compound & symmetry & functional & remark & alloy formation enthalpy from the I$\bar{4}$2m parent compounds Cu$_2$MnGeSe$_4$ and Au$_2$MnGeSe$_4$ [meV atom⁻¹] \\
\hline
CuAuMnGeSe4 & I-4 & SCAN & doubtful: it includes the strain energy of another functional's geometry & -1.869 \\